PBEsol on r2SCAN geometries predicts that Ta diffusion via vacancies in NiAl in Pm-3m, No. 221 (substitutional on the Ni site, paired with V_Ni) (remark: the same calculation in r2SCAN missed its lab check; an upper bound) has an extrinsic diffusion activation energy (fixed vacancy concentration) of 2.49 eV.